| Formula | Symmetry | System | Method | Result |
|---|---|---|---|---|
| WIr3Si4 | Pmc2_1 | - | r²SCAN | formation enthalpy -0.51 eV per atom |
| Ni3CoO4 | R-3m | (101) surface | r²SCAN | ionisation energy 4.15 eV |